V_O with added S near the a-La₂O₃/a-SiO₂ interface, within non-crystalline La₂O₃, 0.5 Å from interface no. 1 by HISS (remark: one site in one model; one charge is only metastable; the glass itself may hold the carrier; includes a wider rearrangement of the stack; its depth differs with its charge; the same calculation in HSE06 missed its lab check) → Et − Ev (0/-1), a-La₂O₃ 5.77 eV
wurtzite Al0.67Sc0.33N with Zn on 2.08% of the cation sites and Si on 2.08% of the cation sites, stress-free, one quasi-random Al30Sc16SiZnN48 cell, uniform polarization reversal through the layered hexagonal structure by r2SCAN meta-GGA (remark: not checked against measurements) → ferroelectric switching energy barrier 96.4 meV per formula unit, energy of the switched state referenced to the as-built state, dopants staying on the same sites 7.5 meV per formula unit, spontaneous polarization Ps (half the switched charge along c) 112.2 μC/cm2
rearranged form of bare monoclinic HfO2(001), then modified (O replaced by 2 Cl: 5.7 per nm²), recoil ejection of HfCl2 from the surface, kick along the outward normal to the group HfCl2 as a whole, which has 1 Hf-O and 2 Hf-Cl bonds to the surface and whose Hf lies 1.98 Å below the highest atom, 1.06 nm² cell at 0 K, one trajectory after a recoil of 3.963 eV, the departing fragment being the kicked atoms with any ligands that hung on them, less any that have broken away by r2SCAN molecular dynamics (remark: may be off, as the trajectory didn't conserve energy well) → maximum restoring force on the departing fragment 4.20 eV/Å, rise of the departing fragment at the peak restoring force 0.72 Å
first intermediate in the aqueous cleavage of the Si-H bond of SiH2(NH2)-H (a cluster model of hydrogen-rich nitride or polysilazane) by HF, 3 further explicit waters, etchant at 1 mol/L, associative path; at this point: adduct by ωB97M-V/SMD//B3LYP-D4 → Si–H(leaving group) Wiberg bond index 0.91, intrinsic atomic orbital partial charge on the central silicon atom 1.01 e, IAO atomic charge on the departing H atom -0.19 e, Si-F Wiberg bond order (new bond) 0.42
the reaction Ir(C2H4)2Cp(g) + 11/8 O2(g) → Ir(s) + 3/4 CpH(g) + 2 C2H4(g) + 5/4 CO2(g) + 1/4 H2O(g) by CCSD(T) with measured sublimation enthalpies → reaction enthalpy at 298 K -5.76 eV
Si₂N₂O [Cmc2₁], nearest-neighbor Al_Si–B_Si pair, charge -1, spin 1/2, about C1 symmetry, nucleus: O with 2 Si at 1.62 to 1.63 Å, 2.72 Å from the atom with the most spin by r2SCAN on HSE06 geometries (remark: in a test radical the isotropic part was over 25% off the all-electron value) → ¹⁷O Fermi contact term -2.13 MHz, axial component of the ¹⁷O hyperfine tensor, (A∥ − A_iso)/2 -4.08 MHz
hafnium zirconium oxide (HfZrO₄) [Pc], point defect S_O, polar orthorhombic phase, Hf and Zr in alternate (001) planes, charge +1, spin 1/2, on the O site with 2 Hf and 1 Zr at a mean 2.11 Å, about C1 symmetry, nucleus: O with 2 Hf at 2.15 to 2.25 Å and 2 Zr at 2.18 to 2.23 Å, 2.88 Å from the atom with the most spin by r2SCAN on HSE06 geometries (remark: this charge is never the stable one; in a test radical the isotropic part was over 25% off the all-electron value) → ¹⁷O Fermi contact term -7.08 MHz, axial component of the ¹⁷O hyperfine tensor, (A∥ − A_iso)/2 -3.49 MHz
gas-phase formation of PtH₄F₂ and HF from PtH₃F₃ and H₂ by protonolysis by ωB97X-D3(BJ) → H-F distance (new bond, second product) 0.93 Å, Mayer bond order of the new H-F bond in the second product 0.97
Ti-doped antipolar orthorhombic Pbca ZrO₂ with 12.5% of the cation sites occupied by Ti, coherent with the (111) plane of the polar phase at +2% biaxial strain, in its own most stable orientation, one SQS supercell (Zr₂₈Ti₄O₆₄) by HSE06 on r2SCAN+rVV10 geometries (remark: not checked against measurements; the polar phase is strongly distorted) → highest occupied electronic level measured from that of the polar Pca2_1 film, with energies lined up at the anions 0.06 eV, lowest unoccupied level relative to that of the polar Pca21 film, aligned at the anions -0.27 eV
gas-phase formation of SiCl₂I₂ and H₂ from SiHCl₂I and HI by protonolysis by PW6B95-D3(BJ)//ωB97X-D3(BJ) (remark: the same calculation in ωB97M-V missed its lab check on activation energies) → 298 K activation enthalpy for the singlet channel measured from the separated-reactant asymptote 167.1 kJ/mol
amorphous oxide with a metal composition of In:Ga:Zn = 1:1:4, O atom (of those within 4 Å) whose 1s level changes most at an O vacancy (charge 0) by r2SCAN with half a core hole (remark: such values missed their lab check; a learned potential made the glass; some sites may ionize in a larger cell; some sites include a lasting rearrangement of the glass) → O K-edge NEXAFS centroid shift from the defect-free reference at the same atom, averaged over 3 sites with 1 In, 1 Ga and 2 Zn nearest neighbors -0.20 eV, O K-edge XANES centre-of-gravity shift relative to the defect-free host at the same atom, averaged over the 5 sites coordinated by 4 Zn -0.24 eV
amorphous InGaO_x (In/Ga = 2/1), O atom (bonded to 2 In and 2 Ga at 1.94 to 2.36 Å), defect-free, melt-quenched sample 4 by r2SCAN with semicore states (remark: such values missed their lab check; a learned potential made the glass; the sign means little, as η is near 1) → ¹⁷O quadrupole coupling C_Q (eQV_zz/h) 2.67 MHz
α-quartz SiO₂(0001) with 9.7 geminal silanols per nm², band of the O-H stretch of hydrogen-bonded OH bonded to Si (the higher in wavenumber of 2 such; one mode per cell) at the reacting site after the step O-H* + SiMe3(NMe2) → O-SiMe3* + HNMe2, A_cell = 1.4 nm² by rev-vdW-DF2 (remark: not checked against measurements; the product may have lower forms) → infrared band strength per cell for out-of-plane polarisation 0.9 km/mol
gas-phase dissociation Ru(CO)(tBu-dad) → Ru(tBu-dad) + CO, tBu-dad: 1,4-di-tert-butyl-1,4-diazabutadiene by r2SCAN-D4//ωB97X-D3(BJ) (remark: not checked against measurements; a ground state's spin is unsure) → dissociation energy at 0 K 2.71 eV
AlN (101̄0) surface, otherwise clean, reaction SiH4(g) + NH2* → NH(SiH3)* + H2(g) (exchange with a surface group; the two bonds swap partners) at a surface Al atom, H* on an N next to the site, 1.23 nm² cell by RPBE//r2SCAN+rVV10 (remark: not checked against measurements) → adsorption energy prior to reaction, negative for binding -0.05 eV
bare Al(111), band of the skeletal bend at C bonded to Mo and O (mixed with the skeletal bend at Mo bonded to three Al and five C; the highest in wavenumber of 4 such; 3 modes per cell) at the reacting site after the step Mo(CO)6 → Mo(CO)5* + CO*, 1.1 nm² cell by rev-vdW-DF2 (remark: not checked against measurements; the product may have lower forms) → infrared band strength per cell for out-of-plane polarisation 70 km/mol
amorphous oxide with a metal composition of In:Ga:Zn = 5:1:6, Zn atom (bonded to 4 O at 1.92 to 1.99 Å), defect-free, melt-quenched sample 5 by LAK on r2SCAN geometries (remark: such values missed their lab check; a learned potential made the glass) → zinc-67 quadrupolar coupling C_Q 20.9 MHz
(001)-oriented monoclinic HfO₂ on amorphous SiO₂, Hf atom (bonded to 6 O at 2.04 to 2.17 Å; 2.2 Å from the defect's centre; 6.2 Å into the monoclinic HfO2 from the other interface) at an O vacancy (charge +1; spin moment 1 μB; 5.9 Å into the monoclinic HfO2 from the interface) in a stack by HSE06 hybrid DFT (remark: one small model of the interface) → IAO-derived net atomic charge q(Hf) in the ground state 1.46 e
amorphous oxide with a metal composition of In:Ga:Zn = 2:1:2, O vacancy with one H 3.3 Å away (charge 0; as H on metal; the missing O was bonded to 1 In, 1 Ga and 1 Zn; the metals nearest to the vacant site are In at 1.7 Å, Zn at 2.1 Å, In at 2.2 Å, Ga at 3.4 Å and In at 3.5 Å) by LAK on r2SCAN geometries (remark: not checked against measurements; a learned potential made the glass; this form is never the stable one in HSE06) → In, Ga and H hyperfine-induced ESR width (SD of the full spectrum about its centre) 435.6 mT, residual In, Ga and H hyperfine-induced ESR width without the dominant nucleus (SD of the full spectrum about its centre) 27.0 mT, spin PR (fraction of the ~160-atom supercell) 0.042
MgZnO₂ (Pmc21) with 6.25% of the O sites occupied by Cl (2.6×10²¹ cm⁻³), ordered alloy, periodic array of neutral dopants, site beside 2 Mg and 2 Zn, at the undoped r2SCAN lattice, site symmetry m, no spin-orbit coupling by TASK on r2SCAN geometries (remark: not checked against measurements; another form is close in energy, and other methods may prefer it) → rms electron–impurity matrix element times supercell volume at momentum transfer 0.96 Å⁻¹, 1.88 eV from the band edge 26 eV Å³
cleavage of the Hf-O bond in HfF₃-OSi(OH)₃ (a model cluster for Hf silicate) by aqueous HCl, via initial addition of the incoming ligand to the metal, 1 M etchant as a preformed complex, 3 added explicit waters by LC-ωPBE-D3(BJ)/SMD//B3LYP-D4 (remark: this method missed its lab check; in ωB97M-V/SMD it lies below a neighboring minimum, so is no barrier from that side; includes the metal's uptake of water; the metal may hold too few waters; forms with a further bridge, which can be much lower, were left out) → Gibbs free energy change from the isolated reactants to the second transition state (hydrogen transfer) at 25 °C -71.8 kJ/mol
the reaction HfCp(NH)* → Hf(NH)* + (Cp)* on Hf/N-terminated HfN(100) by RPBE//rev-vdW-DF2 → activation barrier relative to the adsorbed reactant 1.85 eV
layered hexagonal GaN co-doped with 25 cat% Be and 25 cat% Si, held flat, fully relaxed, single Ga₂₄Be₁₂Si₁₂N₄₈ SQS by r2SCAN meta-GGA (remark: not checked against measurements) → total energy relative to the wurtzite structure 484.4 meV per formula unit
amorphous In-Ga-Zn oxide (In:Ga:Zn = 3:1:2), O atom (neighbours Zn at 1.95 Å (which has 4 O), In at 2.06 Å (6 O), In at 2.08 Å (5 O)), defect-free, quenched sample 7, 1 eV broadening, energy scale calibrated to ZnO's measured peak by r2SCAN with half a core hole (remark: such values missed their lab check; a learned potential made the glass) → rising-edge energy at 0.25 Mb in the O K-edge absorption spectrum 531.05 eV, O K-edge absorption centroid position in the 528–548 eV window 538.64 eV, O K-edge NEXAFS peak position (1st of 4) 533.0 eV, E_peak (O K-edge XAS, 2nd of 4 peaks) 534.5 eV, O K-edge absorption peak energy (3rd of 4 peaks) 537.7 eV, oxygen K-edge absorption peak energy (4th of 4 peaks) 540.4 eV
clean 4H-SiC(112̄0) after uptake of 14.9 HF/nm², removal of one surface atom as SiF4(g), A = 1.07 nm² per surface cell by HSE06//r2SCAN+rVV10 (remark: not checked against measurements; a rebuilt layer, which a real surface needn't reach; an upper bound) → lowest removal energy found among the sites, with any ligands supplied by the surface 2.93 eV
hexagonal La₂O₃ [P3̄m1], nearest-neighbor Hf_La–Hᵢ pair, charge 0, at a 4-fold site of O, Cs symmetry, local vibrational mode: the 5th highest of 5, mostly of atoms other than the defect's H by r2SCAN meta-GGA (remark: its lab check passed, but had no case like this; may lie within the host's longitudinal optical band) → harmonic wavenumber 559 cm^-1
amorphous GaZnO_x (Ga/Zn = 5/1), Ga atom (bonded to 4 O; 3.88 Å from the defect) at an O vacancy holding one H (charge +1; as H on metal; the missing O was bonded to 2 Ga and 1 Zn; nearest metals Ga at 1.8 Å, Ga at 2.2 Å, Zn at 2.4 Å, Ga at 2.9 Å and Ga at 3.1 Å) by r2SCAN meta-GGA (remark: not checked against measurements; a learned potential made the glass; without the cell's charged background, about 0.2 eV higher per unit of positive charge; with the core hole its sign may differ) → initial-state gallium 1s core-electron binding energy minus its mean value in the film without defects -0.17 eV, initial-state chemical shift of the Ga 1s XPS binding energy from the same atom's defect-free value 0.09 eV
interstitial O near the interface of amorphous HfO2 on amorphous InGa3Zn2O8, 0.0 Å into the amorphous HfO2 from interface 2, bonded to 2 O at charge +2, bonded to 2 Hf + 1 In + 1 Zn at charge -2 by HISS (remark: one site in one model; the defect moves or rebonds away from this site; its depth differs with its charge; the same calculation in HSE06 missed its lab check) → Et − Ev (+1/0), a-InGa₃Zn₂O₈ 1.57 eV
ZrSiO4 [I41/amd], P on Si's site next to P on Si's site, charge 0, atom: O with 1 P at 1.55 Å and 2 Zr at 2.21 to 2.37 Å, 1.5 Å from the defect by PBEsol ΔSCF on r2SCAN geometries (remark: such values missed their lab check) → O 1s BE shift vs. pristine crystal 1.08 eV
product complex of the gas-phase ligand exchange V(N(CH3)2)4 + AlH3 → VH(N(CH3)2)3 + AlH2(N(CH3)2), S = 1/2 by ωB97X-D3(BJ) → distance between the V and N atoms whose bond is broken in the reaction 2.20 Å, Mayer bond order of the reaction's scissile V–N bond 0.41, distance between the Al and H atoms whose bond is broken in the reaction 3.96 Å, Mayer bond order of the reaction's scissile Al–H bond 0.00, d(V–H) for the bond formed by the reaction 1.65 Å, Mayer bond order of the V–H bond formed in the reaction 0.91
amorphous GaZnO_x (Ga/Zn = 1/1), O atom (bonded to 2 Ga and 1 Zn; 3.86 Å from the defect) at interstitial H (charge -1; as H on metal; nearest metals Zn at 1.7 Å, Zn at 1.8 Å, Zn at 2.3 Å, Zn at 2.4 Å and Zn at 2.7 Å) by LAK on r2SCAN geometries (remark: such values missed their lab check; a learned potential made the glass; usually not the lowest form at this charge; includes a lasting rearrangement of the glass) → ¹⁷O quadrupole coupling C_Q (eQV_zz/h) 5.30 MHz
otherwise clean GaAs(110), reaction PHC(CH3)3* → PH* + H* + CH2C(CH3)2(g) (β-hydride elimination; the group's β H atom goes to a surface As atom that is three or more bonds from its site) at two bonded surface atoms (Ga-PHC(CH3)3 and As-H), 1.35 nm² cell by transition-state theory on rev-vdW-DF2//r2SCAN+rVV10 (remark: not checked against measurements; a higher saddle may lie on the way; this method's largest rise lies between other states) → base-10 logarithm of the barrier-crossing rate constant in s⁻¹ at 400 °C -1.6, base-10 logarithm of the barrier-crossing rate constant in s⁻¹ at 550 °C 1.2, base-10 logarithm of the barrier-crossing rate constant in s⁻¹ at 700 °C 3.2